Relaxed structures from a DFT study of these cases:
- a Ga vacancy with added 3 H near the interface of amorphous SiO2 on amorphous InGaZnO4
- a Ga vacancy near the interface of amorphous SiO2 on amorphous InGaZnO4

They can include metastable forms and reference structures, such as a clean host or a free molecule. Learned potentials proposed many of the starting structures, and made any amorphous part.

A periodic cell (Ga19H3In20O150Si35Zn20, charge +6, net moment 2 μB), relaxed in r2SCAN:
247
Lattice="11 0 0 0 11 0 0 0 26.3236" pbc="T T T"
O 6.937 4.513 0.094
Si 9.431 10.094 0.088
O 7.753 10.077 0.204
Zn 8.862 2.067 0.43
O 4.63 10.274 0.387
O 6.791 1.879 0.494
Zn 0.519 5.745 0.507
O 10.016 0.533 0.605
O 1.652 7.388 0.566
O 1.962 2.452 0.71
O 4.704 3.679 0.71
O 1.861 10.285 0.73
Ga 6.308 0.122 0.775
In 5.522 5.82 0.983
O 9.626 5.926 1.09
O 6.812 7.474 1.132
O 10.089 8.976 1.081
In 0.935 0.897 1.681
Zn 2.958 3.796 1.824
Ga 0.904 8.702 1.815
In 8.764 7.561 1.953
O 9.296 2.956 2.113
O 1.1 4.79 2.224
Zn 4.401 9.623 2.447
O 6.083 10.954 2.579
O 4.328 5.547 2.662
O 2.535 8.619 2.839
Ga 10.75 3.698 2.897
O 3.304 0.164 3.102
O 0.484 10.391 3.137
Zn 7.929 2.367 3.21
O 10.814 7.584 3.159
O 0.678 2.175 3.525
O 3.455 3.068 3.531
Zn 3.523 7.097 3.526
O 6.236 2.91 3.727
O 8.112 8.665 3.676
In 4.86 1.347 3.762
Ga 5.389 4.549 3.82
Zn 0.719 6.023 3.834
O 6.969 5.621 3.875
O 5.05 8.317 3.979
Ga 2.122 10.113 4.058
Zn 7.186 10.326 4.121
O 8.432 0.897 4.401
O 10.297 4.569 4.523
Zn 6.727 7.452 4.608
In 10.593 0.69 4.751
Ga 2.331 2.347 4.802
O 2.345 6.274 4.891
In 9.83 8.334 4.902
In 8.377 5.049 5.314
O 5.532 10.857 5.271
O 1.778 0.647 5.375
O 4.851 4.809 5.582
O 2.599 9.086 5.583
O 4.149 2.085 5.749
Zn 4.646 9.135 5.747
O 8.342 7.092 5.893
O 10.803 9.886 5.851
Ga 3.1 5.038 6.114
O 1.863 3.61 6.207
O 0.086 7.048 6.153
O 10.043 1.958 6.407
Zn 10.858 3.749 6.441
Ga 1.839 7.584 6.413
In 7.956 1.276 6.483
O 7.297 3.557 6.556
O 5.946 7.921 6.617
O 8.136 10.112 6.59
Ga 5.369 3.311 6.666
Ga 4.496 0.655 6.891
In 1.839 10.482 7.218
O 9.419 4.955 7.286
O 5.997 1.549 7.44
H 7.25 6.274 7.449
O 3.055 6.42 7.375
Ga 7.383 8.72 7.521
O 4.154 9.964 7.522
Zn 9.865 9.916 7.604
Ga 10.109 6.693 7.689
O 4.076 3.913 7.912
Zn 5.021 6.711 7.88
O 2.909 1.161 8.086
O 1.527 8.538 8.12
Ga 2.439 2.943 8.206
O 6.813 5.813 8.188
Ga 7.893 4.234 8.343
O 9.112 8.146 8.339
Zn 10.31 1.639 8.438
O 0.234 10.946 8.492
O 8.373 1.286 8.604
O 0.567 3.185 8.588
O 0.353 6.059 8.936
Ga 6.621 1.357 9.211
O 6.824 9.268 9.228
O 6.588 3.285 9.45
In 2.268 6.931 9.386
O 4.351 7.606 9.493
In 4.712 9.648 9.634
Ga 10.829 4.482 9.745
O 9.047 4.051 9.838
Zn 0.829 9.539 9.94
Zn 4.757 3.824 9.963
O 5.189 0.626 10.056
O 2.918 3.042 10.108
In 8.414 8.823 10.504
In 2.871 1.085 10.649
O 3.681 5.498 10.629
O 2.696 10.082 10.574
O 10.117 10.004 10.747
O 1.417 7.893 11.091
In 7.737 3.166 11.318
O 6.968 5.608 11.261
Ga 4.679 6.898 11.306
O 0.553 4.801 11.414
Zn 2.487 4.263 11.548
O 6.561 6.901 11.488
O 8.642 1.401 11.606
O 9.158 7.24 11.574
Ga 10.278 0.537 11.741
O 0.939 1.311 11.767
O 5.675 2.928 11.862
O 4.584 8.701 11.864
O 7.652 5.148 12.293
In 0.067 6.829 12.327
O 7.394 9.477 12.546
O 3.489 1.51 12.645
In 2.587 8.923 12.667
Si 5.034 1.946 13.021
O 5.891 0.533 13.063
Ga 5.627 9.695 13.073
Zn 7.878 0.45 13.204
Zn 0.379 4.026 13.237
O 4.497 6.057 13.22
Zn 8.471 7.974 13.263
O 2.356 4.388 13.472
O 2.102 7.009 13.527
O 9.828 10.894 13.479
O 10.371 8.276 13.749
In 1.691 1.31 13.82
O 10.208 5.458 13.791
H 5.294 5.824 13.75
O 1.291 10.146 13.808
O 10.791 2.442 14.048
Si 3.026 5.773 14.034
Si 10.733 9.757 14.234
O 4.231 9.464 14.321
O 5.035 2.675 14.434
O 8.076 2.04 14.47
O 7.17 7.928 14.833
Si 9.555 2.38 15.107
O 6.635 5.349 15.053
In 6.633 3.327 15.427
Si 9.948 5.33 15.387
H 7.336 8.728 15.362
O 3.461 5.714 15.577
O 2.215 1.834 15.674
O 9.219 3.882 15.685
Si 7.333 6.561 15.835
O 10.367 9.859 15.8
Si 4.297 9.764 15.947
O 8.933 6.433 15.958
O 0.369 5.367 16.119
O 5.587 10.741 16.128
O 9.93 1.392 16.309
O 2.965 10.464 16.504
O 4.623 8.432 16.777
O 8.008 10.711 16.76
Si 9.63 10.878 16.813
Si 2.567 0.983 16.985
O 4.796 3.911 17.005
Si 3.689 5.147 17.079
Si 6.585 0.26 17.285
O 6.417 1.947 17.258
O 6.733 6.948 17.251
O 2.285 4.656 17.7
Si 0.783 5.295 17.687
O 3.855 1.566 17.813
Si 5.34 7.495 17.887
O 1.369 0.981 18.045
Si 5.032 2.615 17.979
O 4.355 6.231 18.065
O 0.776 6.811 18.247
O 10.16 10.613 18.291
O 10.716 4.39 18.484
O 6.24 10.811 18.788
Si 0.156 0.652 19.05
O 5.791 8.26 19.23
O 10.227 1.943 19.334
O 5.384 3.072 19.464
O 2.668 8.03 19.63
Si 1.208 7.32 19.718
Si 10.45 3.466 19.794
Si 5.788 9.735 19.938
O 0.725 0.004 20.394
O 0.198 8.4 20.382
O 4.26 9.955 20.409
O 3.213 4.137 20.462
O 9.161 3.999 20.637
O 0.763 3.465 20.721
Si 4.766 3.865 20.743
O 1.312 6.019 20.669
O 5.465 5.314 20.94
Si 3.353 8.721 20.934
Si 1.826 4.575 21.151
Si 0.7 9.665 21.287
O 6.668 9.841 21.281
O 4.157 7.576 21.75
O 2.18 9.329 21.857
O 4.948 2.991 22.083
Si 5.132 6.359 22.137
Si 8.846 3.938 22.221
O 7.535 3.059 22.547
O 6.543 7.002 22.547
O 10.781 9.936 22.561
O 1.994 4.639 22.753
Si 6.723 10.393 22.826
O 10.183 3.382 22.945
O 8.638 5.412 22.918
O 8.976 8.075 22.886
O 6.049 0.85 22.953
Si 6.122 2.443 23.044
O 8.301 10.627 23.125
Si 7.984 6.862 23.215
O 4.466 5.498 23.378
Si 9.468 9.551 23.358
Si 3.017 4.984 23.933
O 6.064 9.434 23.95
Si 10.601 3.398 24.496
O 5.82 2.889 24.59
O 0.754 2.285 24.74
O 2.459 6.246 24.8
O 7.75 6.868 24.848
O 3.034 3.624 24.863
O 9.827 9.611 24.941
O 2.926 9.01 25.125
O 2.99 0.853 25.227
O 10.926 4.869 25.158
O 9.156 3.121 25.253
Si 2.234 2.311 25.404
In 6.345 8.35 25.601
In 8.774 5.216 25.687
Si 2.857 7.495 25.743
Si 3.094 10.397 25.968
Si 5.984 3.193 26.155
O 4.423 7.252 26.226

A periodic cell (Ga19H3In20O150Si35Zn20, charge +5, net moment 1 μB), relaxed in r2SCAN:
247
Lattice="11 0 0 0 11 0 0 0 26.3236" pbc="T T T"
Si 9.317 10.105 0.074
O 7.628 9.994 0.184
O 6.744 1.91 0.409
O 4.654 10.279 0.363
O 9.767 0.567 0.499
O 1.572 7.47 0.548
Zn 8.852 2.174 0.629
O 4.669 3.768 0.582
Zn 0.489 5.795 0.573
O 2.076 2.553 0.712
Ga 6.303 0.178 0.764
O 1.953 10.407 0.807
In 5.482 5.806 0.921
O 9.592 6 1.004
O 10.024 9.058 1.133
O 6.771 7.441 1.172
Ga 0.89 8.833 1.839
Zn 3.046 3.93 1.877
In 8.743 7.574 1.987
In 1.808 1.058 2.151
O 9.184 3.147 2.258
O 1.09 4.8 2.255
Zn 4.506 9.524 2.449
O 6.114 10.94 2.565
O 4.367 5.474 2.684
O 2.524 8.532 2.863
Ga 10.753 3.693 2.977
O 10.823 7.561 3.136
O 0.661 10.412 3.15
O 3.44 0.003 3.235
O 6.116 2.983 3.243
O 3.215 2.617 3.32
Zn 7.92 2.504 3.509
O 0.634 2.186 3.637
Zn 3.6 7.074 3.586
In 4.972 1.341 3.826
Ga 5.615 4.637 3.815
O 8.162 8.61 3.784
Zn 0.8 6.041 3.868
O 7.129 5.717 3.962
O 5.061 8.357 3.979
Zn 7.318 10.346 4.001
Ga 2.196 9.943 4.162
O 8.539 0.857 4.344
O 10.32 4.647 4.592
Zn 6.694 7.496 4.615
In 10.655 0.614 4.73
O 2.431 6.23 4.918
In 9.951 8.242 4.923
Ga 2.425 2.304 4.966
O 5.892 0.041 5.382
O 1.861 0.596 5.438
O 4.899 4.814 5.511
In 8.402 5.097 5.521
O 4.261 2.136 5.745
O 2.76 9.059 5.683
O 7.337 3.27 5.791
Zn 4.876 9.244 5.798
O 10.906 9.809 5.812
O 1.878 3.616 6.205
Ga 3.179 5.011 6.193
O 0.253 6.99 6.206
O 8.651 7.109 6.193
Zn 10.887 3.711 6.302
In 7.933 1.268 6.419
O 10.119 1.917 6.361
Ga 1.975 7.567 6.46
O 6.147 7.885 6.604
Ga 5.635 3.544 6.73
O 8.333 10.235 6.86
Ga 4.679 0.814 7.005
In 2.09 10.495 7.287
O 3.232 6.468 7.379
O 9.41 4.807 7.488
Ga 7.629 8.63 7.483
Zn 10.114 9.85 7.621
O 4.365 10.09 7.567
O 6.059 1.822 7.684
Ga 10.13 6.648 7.655
O 3.993 3.962 7.815
Zn 5.305 6.646 7.864
O 6.491 4.862 7.991
O 3.066 1.196 8.17
O 1.68 8.584 8.176
Zn 10.448 1.647 8.288
Ga 2.531 2.927 8.321
O 8.435 2.026 8.51
O 9.308 8.149 8.47
O 0.397 10.998 8.485
O 0.721 3.144 8.711
Ga 8.041 3.962 8.66
O 0.492 6.103 8.916
O 6.978 9.235 9.161
Ga 6.779 1.509 9.45
In 2.506 6.985 9.373
O 4.614 7.575 9.475
Zn 4.945 4.114 9.609
In 4.942 9.614 9.662
Ga 0.128 4.541 9.754
Zn 1.003 9.575 9.939
O 6.672 3.264 10.111
O 9.352 4.023 10.129
O 5.429 0.575 10.244
O 3.207 3.02 10.197
H 9.343 3.089 10.436
O 3.817 5.516 10.521
In 8.515 8.91 10.482
O 2.894 10.085 10.573
In 3.156 1.073 10.724
O 10.264 10.008 10.725
H 8.926 6.399 11.126
O 1.639 7.945 11.091
O 7.441 5.596 11.151
O 8.644 1.437 11.324
O 6.789 6.822 11.344
Ga 4.902 6.776 11.42
O 9.413 7.184 11.448
O 0.784 4.902 11.452
Ga 10.326 0.603 11.638
Zn 2.771 4.284 11.578
O 1.008 1.363 11.747
O 4.777 8.59 11.951
In 7.452 3.01 12.149
In 0.351 6.913 12.322
O 7.58 9.423 12.36
O 7.817 5.051 12.48
In 2.801 9.041 12.666
O 3.495 0.918 12.847
O 5.487 2.751 12.782
Zn 7.94 0.265 13.085
H 9.246 5.299 13.099
O 4.478 5.938 13.114
Zn 0.517 3.998 13.171
Zn 8.471 7.937 13.299
O 5.98 0.134 13.421
Ga 5.838 9.219 13.384
O 9.897 10.923 13.371
Si 4.924 1.368 13.528
O 2.432 4.387 13.496
O 2.087 7.076 13.62
O 10.352 8.261 13.636
O 10.091 5.446 13.667
In 1.575 1.221 13.838
O 1.286 10.082 13.78
Si 3.091 5.853 13.943
O 8.103 2.102 13.996
O 10.754 2.518 13.959
Si 10.72 9.743 14.157
O 6.804 7.861 14.325
O 4.15 9.281 14.421
In 5.176 3.901 14.755
Si 9.41 2.449 14.909
O 4.627 1.964 14.992
O 6.556 5.236 15.087
Si 9.685 5.399 15.337
O 9.123 3.919 15.547
O 3.552 5.619 15.505
Si 6.996 6.705 15.489
O 8.648 6.6 15.556
O 1.975 1.946 15.693
O 10.275 9.872 15.7
Si 4.069 9.693 16.02
O 9.728 1.409 16.084
O 0.082 5.593 16.08
O 5.408 10.529 16.312
O 2.754 10.564 16.358
O 7.874 10.707 16.609
Si 9.469 10.912 16.66
O 4.546 3.84 16.948
O 6.443 7.226 16.893
Si 2.419 1.044 16.97
O 4.1 8.41 16.989
Si 3.557 5.15 17.092
Si 6.492 0.183 17.3
O 6.28 1.805 17.342
O 2.07 4.809 17.576
Si 0.568 5.446 17.633
O 3.685 1.568 17.837
Si 5.157 7.518 17.834
Si 4.954 2.545 17.914
O 1.21 1.028 18.024
O 4.326 6.145 18.076
O 0.606 6.94 18.232
O 9.985 10.717 18.162
O 10.559 4.506 18.463
O 6.358 10.676 18.827
Si 10.954 0.721 18.985
O 5.725 8.16 19.201
O 10.072 2.046 19.266
O 5.255 3.136 19.372
O 2.567 8.05 19.615
Si 1.095 7.377 19.709
Si 10.327 3.551 19.766
Si 5.784 9.636 19.919
O 4.246 9.94 20.328
O 0.467 0.064 20.352
O 3.1 4.153 20.432
O 0.102 8.449 20.399
O 1.194 6.044 20.61
O 0.651 3.51 20.681
Si 4.668 3.895 20.67
O 9.092 4.088 20.687
O 5.333 5.36 20.877
Si 3.278 8.775 20.888
Si 1.723 4.613 21.12
Si 0.589 9.742 21.266
O 6.607 9.713 21.303
O 4.058 7.631 21.74
O 2.113 9.478 21.758
O 4.904 3.01 21.997
Si 5.036 6.397 22.084
Si 8.784 3.946 22.267
O 7.488 3.035 22.534
O 6.479 6.987 22.474
O 10.719 9.944 22.591
O 1.895 4.723 22.721
O 5.984 0.831 22.844
O 8.919 8.049 22.838
Si 6.644 10.358 22.808
Si 6.049 2.426 22.972
O 10.111 3.371 23.002
O 8.549 5.395 23.034
O 8.224 10.593 23.126
Si 7.884 6.882 23.21
O 4.385 5.539 23.33
Si 9.396 9.518 23.363
Si 2.943 5.032 23.9
O 5.976 9.429 23.944
O 5.741 2.868 24.512
Si 10.602 3.392 24.536
O 0.764 2.303 24.763
O 2.994 3.658 24.784
O 2.41 6.29 24.797
O 7.637 6.941 24.832
O 9.712 9.511 24.952
O 10.927 4.899 25.148
O 2.874 9.061 25.132
O 3.023 0.896 25.221
Si 2.252 2.348 25.417
O 9.212 3.18 25.396
In 8.727 5.294 25.618
In 6.267 8.411 25.659
Si 2.792 7.544 25.75
Si 3.108 10.442 25.972
Si 5.953 3.212 26.067
O 6.911 4.536 26.288
O 4.353 7.292 26.257

A periodic cell (Ga19H3In20O150Si35Zn20, charge +5, net moment 1 μB), relaxed in r2SCAN:
247
Lattice="11 0 0 0 11 0 0 0 26.3236" pbc="T T T"
Si 9.4 10.051 0.097
O 7.728 10.036 0.178
O 4.665 10.259 0.341
O 6.77 1.873 0.376
Zn 8.822 2.105 0.458
Zn 0.538 5.711 0.481
O 9.945 0.524 0.586
O 4.646 3.659 0.648
O 1.657 7.374 0.55
Ga 6.304 0.14 0.712
O 1.969 2.384 0.696
O 1.924 10.275 0.778
In 5.462 5.779 0.931
O 9.64 5.971 0.992
O 6.736 7.467 1.148
O 10.085 8.996 1.137
In 0.834 0.831 1.61
Zn 3.023 3.579 1.929
In 8.72 7.52 1.898
Ga 1.022 8.655 1.858
O 9.278 3.199 2.009
O 1.209 4.728 2.159
O 6.224 10.927 2.515
Zn 4.663 9.566 2.575
O 4.471 5.547 2.726
Ga 10.837 3.654 2.83
O 2.749 8.579 2.81
O 0.036 7.494 3.102
Zn 8.044 2.478 3.212
O 0.668 10.267 3.197
O 0.598 2.043 3.3
O 6.25 2.961 3.289
O 3.672 0.052 3.434
Zn 3.795 7.144 3.634
O 3.519 2.932 3.681
Zn 0.995 5.951 3.745
O 8.285 8.577 3.67
Ga 5.661 4.621 3.797
Zn 7.582 10.355 3.806
O 7.179 5.719 3.89
In 5.182 1.318 3.964
Ga 2.326 10.023 4.045
O 8.704 0.954 4.178
O 5.228 8.399 4.175
O 10.527 4.553 4.5
In 10.765 0.69 4.72
Zn 6.909 7.502 4.739
In 10.077 8.249 4.8
O 2.524 6.284 4.904
Ga 2.722 2.243 5.141
O 6.413 0.027 5.3
In 8.578 4.987 5.284
O 1.806 0.697 5.506
O 5.014 4.781 5.547
O 2.671 9.169 5.65
Zn 5.142 9.518 5.822
O 10.233 9.992 5.848
O 7.407 3.356 5.859
O 8.737 6.964 5.945
O 4.423 1.914 6.012
Ga 3.297 5.083 6.114
O 0.321 7.138 6.174
In 8.016 1.304 6.252
O 10.175 1.985 6.319
Zn 0.006 3.763 6.339
O 2.071 3.636 6.355
Ga 2.059 7.625 6.426
Ga 5.637 3.355 6.617
O 6.338 8.1 6.768
In 2.24 10.554 7.284
O 9.558 4.848 7.405
O 3.323 6.492 7.358
H 7.397 5.97 7.492
Ga 10.091 6.712 7.501
O 4.424 10.166 7.582
O 6.377 1.914 7.661
Ga 4.825 0.941 7.845
Ga 7.53 8.992 7.844
Zn 10.089 9.977 7.766
O 4.281 3.92 7.937
Zn 5.279 6.921 7.942
O 8.143 10.799 7.887
O 6.872 5.429 8.108
Zn 10.596 1.739 8.247
O 1.771 8.64 8.16
Ga 2.614 3.106 8.319
O 3.018 1.289 8.373
O 9.241 8.22 8.351
O 0.514 0.062 8.492
O 8.8 2.344 8.654
O 0.786 3.284 8.745
Ga 8.171 4.106 8.741
O 0.49 6.233 8.851
Ga 7.375 1.259 9.287
In 2.452 6.957 9.331
O 4.473 7.679 9.555
O 6.872 8.908 9.555
O 5.615 0.625 9.698
Ga 0.075 4.681 9.71
Zn 4.965 3.901 9.808
Zn 1.049 9.509 9.874
In 4.904 9.681 9.917
O 6.788 3.305 9.985
O 9.261 4.712 10.191
O 3.161 3.058 10.268
O 3.824 5.5 10.464
In 8.584 8.652 10.628
O 10.276 9.869 10.645
O 2.861 10.164 10.63
In 2.602 1.16 10.699
H 9.134 5.603 10.678
O 8.371 1.075 11.114
O 1.67 7.94 11.106
O 0.787 4.956 11.418
Ga 4.693 6.872 11.385
Ga 10.165 0.476 11.515
Zn 2.756 4.377 11.603
O 6.62 6.687 11.644
O 9.273 6.937 11.558
O 0.75 1.391 11.703
O 6.746 5.35 11.662
In 7.387 2.794 11.944
O 4.7 8.668 11.975
In 0.255 6.963 12.257
O 7.651 4.906 12.545
O 7.514 9.31 12.454
O 5.419 2.752 12.631
In 2.708 9.04 12.734
O 3.316 1.045 12.77
Zn 7.818 0.151 13.082
Zn 0.481 4.014 13.097
H 9.325 5.404 13.082
O 4.311 6.084 13.08
O 5.817 0.129 13.215
O 9.798 10.909 13.285
Si 4.803 1.402 13.383
Zn 8.412 7.825 13.385
Ga 5.763 9.203 13.441
O 2.379 4.415 13.517
O 10.29 8.272 13.632
O 10.097 5.438 13.689
O 1.934 7.105 13.681
O 8.093 2.049 13.813
O 1.192 10.133 13.755
In 1.473 1.254 13.883
O 10.713 2.554 13.931
Si 2.977 5.904 13.971
Si 10.629 9.761 14.119
O 6.696 7.876 14.42
O 4.067 9.293 14.443
Si 9.335 2.433 14.815
In 5.095 3.854 14.783
O 4.625 1.927 14.89
O 6.438 5.245 14.965
Si 9.605 5.352 15.331
O 8.976 3.888 15.453
O 3.497 5.64 15.513
O 8.555 6.554 15.499
Si 6.894 6.667 15.507
O 1.921 1.952 15.702
O 10.187 9.899 15.653
O 9.618 1.409 16.008
O 10.978 5.536 16.103
Si 4.009 9.702 16.05
O 5.355 10.544 16.281
O 2.691 10.553 16.4
O 7.806 10.699 16.61
Si 9.398 10.925 16.638
O 4.502 3.842 16.939
Si 2.353 1.06 16.972
O 6.386 7.075 16.958
O 4.105 8.405 16.996
Si 3.486 5.141 17.095
Si 6.426 0.179 17.301
O 6.228 1.803 17.33
O 2.005 4.753 17.549
Si 0.506 5.391 17.643
O 3.641 1.572 17.827
Si 4.906 2.542 17.919
Si 5.105 7.479 17.872
O 1.162 1.053 18.039
O 4.219 6.136 18.105
O 9.947 10.716 18.119
O 0.578 6.881 18.245
O 10.496 4.446 18.453
O 6.277 10.659 18.819
Si 10.916 0.695 18.98
O 5.699 8.135 19.218
O 10.001 1.992 19.289
O 5.237 3.139 19.364
O 2.543 7.989 19.637
Si 1.067 7.321 19.725
Si 10.283 3.499 19.765
Si 5.746 9.617 19.937
O 0.439 0.001 20.32
O 3.088 4.138 20.42
O 0.069 8.394 20.401
O 4.207 9.897 20.35
O 0.639 3.453 20.633
O 1.154 5.99 20.629
Si 4.654 3.884 20.676
O 9.054 4.064 20.667
O 5.328 5.344 20.89
Si 3.248 8.725 20.91
Si 1.697 4.553 21.111
Si 0.559 9.698 21.253
O 6.59 9.712 21.306
O 4.04 7.593 21.768
O 2.075 9.425 21.766
O 4.89 2.983 21.991
Si 5.021 6.36 22.116
Si 8.771 3.927 22.253
O 7.469 3.028 22.542
O 6.453 6.955 22.545
O 10.689 9.93 22.567
O 1.877 4.621 22.713
Si 6.636 10.347 22.82
O 5.973 0.819 22.858
O 10.131 3.363 22.93
O 8.893 8.045 22.885
Si 6.034 2.414 22.981
O 8.552 5.381 23.002
Si 7.885 6.847 23.24
O 8.209 10.584 23.155
O 4.356 5.467 23.327
Si 9.389 9.519 23.375
Si 2.909 4.969 23.893
O 5.959 9.424 23.957
O 5.702 2.853 24.521
Si 10.567 3.356 24.484
O 0.712 2.233 24.736
O 2.376 6.255 24.745
O 2.95 3.611 24.815
O 7.67 6.88 24.867
O 9.796 9.559 24.948
O 10.914 4.82 25.14
O 2.906 9.008 25.119
O 2.975 0.826 25.199
O 9.118 3.091 25.226
Si 2.204 2.28 25.393
In 8.745 5.195 25.645
In 6.268 8.363 25.623
Si 2.827 7.48 25.704
Si 3.12 10.386 25.97
Si 5.923 3.175 26.081
O 4.393 7.198 26.146
O 6.872 4.505 26.307

A periodic cell (Ga19H3In20O150Si35Zn20, charge +5, net moment 1 μB), relaxed in r2SCAN:
247
Lattice="11 0 0 0 11 0 0 0 26.3236" pbc="T T T"
Si 9.42 10.081 0.092
O 7.744 10.065 0.189
O 6.777 1.889 0.364
O 4.63 10.292 0.392
Zn 8.834 2.104 0.474
Zn 0.532 5.71 0.512
O 9.98 0.534 0.61
O 4.673 3.692 0.638
O 1.643 7.382 0.575
Ga 6.309 0.159 0.721
O 1.952 2.426 0.715
O 1.878 10.313 0.771
In 5.508 5.802 0.944
O 9.633 5.909 1.059
O 10.085 8.987 1.113
O 6.816 7.458 1.157
In 0.861 0.897 1.685
Ga 0.949 8.704 1.84
Zn 3.032 3.664 1.874
In 8.785 7.518 1.962
O 9.358 2.949 2.148
O 1.153 4.744 2.217
Zn 4.513 9.643 2.459
O 6.186 10.968 2.523
O 4.472 5.563 2.712
O 2.599 8.61 2.829
Ga 10.813 3.668 2.949
O 10.9 7.529 3.135
O 0.585 10.351 3.17
O 3.501 0.134 3.287
Zn 8.027 2.354 3.326
O 6.263 2.936 3.361
O 0.748 2.138 3.531
Zn 3.675 7.151 3.544
O 3.53 3.026 3.617
Ga 5.567 4.564 3.825
Zn 0.874 5.993 3.771
O 8.223 8.541 3.766
In 5.064 1.324 3.909
Zn 7.392 10.289 3.907
O 7.12 5.665 3.982
O 5.104 8.449 3.987
Ga 2.245 10.066 4.077
O 8.616 0.813 4.339
O 10.366 4.592 4.56
Zn 6.673 7.46 4.552
In 10.696 0.626 4.786
O 2.462 6.278 4.847
Ga 2.445 2.269 4.864
In 10.007 8.209 4.915
O 6.139 0.007 5.311
O 1.825 0.62 5.44
In 8.438 5.013 5.455
O 4.933 4.788 5.57
O 2.7 9.102 5.63
Zn 4.967 9.387 5.781
O 4.28 1.983 5.881
O 10.76 9.823 5.906
O 7.306 3.315 6.038
Ga 3.17 5.015 6.037
O 1.955 3.584 6.246
O 0.262 6.949 6.196
O 8.618 7.095 6.202
O 10.144 1.938 6.344
In 7.878 1.208 6.401
Zn 10.928 3.72 6.37
Ga 1.979 7.582 6.406
O 6.107 7.883 6.585
Ga 5.519 3.332 6.659
In 2.029 10.472 7.242
O 3.16 6.379 7.339
O 8.191 10.264 7.276
Ga 4.569 0.867 7.379
O 9.457 4.798 7.431
Ga 7.696 8.482 7.392
H 7.363 5.898 7.627
O 4.295 10.084 7.58
O 6.112 1.738 7.733
Ga 10.196 6.593 7.684
Zn 10.051 9.886 7.748
Zn 5.096 6.728 7.787
O 4.171 3.898 7.927
O 1.673 8.539 8.146
O 6.815 5.346 8.203
O 2.933 1.23 8.284
Zn 10.476 1.682 8.292
Ga 2.507 3.038 8.29
O 0.418 0.011 8.508
O 8.525 2.025 8.461
O 9.346 8.082 8.477
O 0.687 3.218 8.721
Ga 8.156 3.943 8.754
O 0.454 6.034 8.987
O 6.905 8.658 9.254
In 2.397 6.882 9.354
Ga 7.022 1.395 9.484
O 4.478 7.613 9.466
H 6.538 7.799 9.529
In 4.787 9.646 9.747
Zn 4.88 3.891 9.808
Ga 10.939 4.501 9.899
Zn 1.022 9.498 9.905
O 6.689 3.239 9.961
O 5.615 0.452 10.107
O 3.092 3.05 10.221
O 9.205 4.096 10.284
O 3.77 5.492 10.498
In 8.646 8.65 10.541
O 2.825 10.13 10.603
In 2.72 1.128 10.707
O 10.279 9.916 10.662
O 8.45 1.17 11.15
O 1.668 7.924 11.086
O 6.986 5.514 11.325
O 6.619 6.825 11.338
Ga 4.69 6.837 11.405
Ga 10.225 0.523 11.544
O 0.754 4.922 11.516
Zn 2.684 4.331 11.603
O 0.845 1.385 11.715
O 9.293 7.049 11.659
In 7.723 3.034 11.884
O 4.698 8.643 11.929
In 0.267 6.981 12.277
O 7.524 9.376 12.275
O 7.552 5.16 12.469
O 5.666 2.802 12.582
O 3.46 1.143 12.728
In 2.739 9.04 12.74
Zn 7.845 0.254 12.95
H 9.359 5.529 13.1
O 4.442 6.02 13.096
O 5.913 0.159 13.28
Si 4.967 1.492 13.329
Zn 0.528 4.101 13.284
Zn 8.501 7.973 13.299
O 9.813 10.935 13.296
Ga 5.821 9.247 13.352
O 2.446 4.43 13.536
O 2.045 7.106 13.62
O 10.104 5.508 13.739
O 10.388 8.322 13.698
O 1.254 10.2 13.734
O 8.183 2.189 13.79
In 1.598 1.315 13.858
O 10.787 2.571 13.993
Si 3.075 5.907 13.966
Si 10.694 9.83 14.137
O 6.838 7.98 14.364
O 4.14 9.309 14.418
In 5.301 3.939 14.693
O 4.737 2.046 14.826
Si 9.388 2.498 14.853
O 6.569 5.368 14.999
Si 9.649 5.429 15.393
O 9.047 3.954 15.514
O 3.569 5.724 15.51
Si 7.006 6.809 15.51
O 8.65 6.655 15.632
O 2.005 2.038 15.676
O 10.281 9.993 15.676
Si 4.065 9.753 16.02
O 9.591 1.468 16.055
O 0.069 5.563 16.102
O 2.753 10.635 16.328
O 5.41 10.586 16.285
O 7.862 10.684 16.684
Si 9.444 10.97 16.667
Si 2.425 1.129 16.936
O 4.613 3.896 16.889
O 6.419 7.268 16.915
O 4.095 8.484 17.012
Si 3.588 5.181 17.065
Si 6.473 0.207 17.321
O 6.305 1.836 17.335
O 2.11 4.785 17.54
Si 0.608 5.411 17.638
O 3.712 1.635 17.795
Si 4.982 2.602 17.88
Si 5.132 7.566 17.855
O 1.233 1.106 18.006
O 4.314 6.182 18.078
O 10.024 10.753 18.138
O 0.655 6.898 18.252
O 10.601 4.465 18.458
O 6.274 10.717 18.849
Si 0.01 0.732 18.971
O 5.707 8.191 19.228
O 10.089 2.019 19.305
O 5.271 3.211 19.336
Si 1.106 7.351 19.737
O 2.589 8.007 19.671
Si 10.359 3.528 19.77
Si 5.756 9.663 19.959
O 0.56 0.035 20.303
O 3.132 4.223 20.432
O 0.103 8.438 20.387
O 4.224 9.931 20.408
O 0.694 3.488 20.671
Si 4.697 3.933 20.659
O 9.112 4.089 20.657
O 1.165 6.036 20.67
O 5.389 5.38 20.919
Si 3.276 8.743 20.951
Si 1.739 4.606 21.133
Si 0.6 9.735 21.246
O 6.604 9.739 21.334
O 4.064 7.609 21.812
O 2.091 9.422 21.81
O 4.92 3.009 21.965
Si 5.058 6.385 22.144
Si 8.801 3.957 22.236
O 7.496 3.061 22.525
O 10.691 10 22.532
O 6.479 7.004 22.584
O 1.921 4.659 22.737
Si 6.646 10.379 22.843
O 5.987 0.853 22.875
O 10.141 3.387 22.948
O 8.931 8.085 22.881
Si 6.058 2.45 22.964
O 8.582 5.414 22.98
Si 7.93 6.882 23.233
O 8.218 10.617 23.179
O 4.404 5.483 23.361
Si 9.415 9.566 23.364
Si 2.953 4.987 23.918
O 5.971 9.475 24.005
O 5.729 2.903 24.505
Si 10.577 3.384 24.498
O 0.718 2.258 24.746
O 2.967 3.623 24.839
O 2.428 6.258 24.796
O 7.732 6.912 24.868
O 9.825 9.604 24.941
O 10.927 4.853 25.148
O 2.901 9.02 25.149
O 2.975 0.851 25.22
O 9.141 3.118 25.267
Si 2.204 2.301 25.405
In 6.33 8.372 25.636
In 8.766 5.228 25.651
Si 2.841 7.497 25.748
Si 3.091 10.409 25.986
Si 5.946 3.201 26.067
O 4.41 7.252 26.22
O 6.903 4.522 26.316
